| Formula | Space group | System | measured | Theory | Work function [eV] |
|---|---|---|---|---|---|
| zinc-blende VN | F-43m | (110) surface | VN (Fm-3m): work function = 2.75 eV (thermionic emission) | r²SCAN | 4.29 |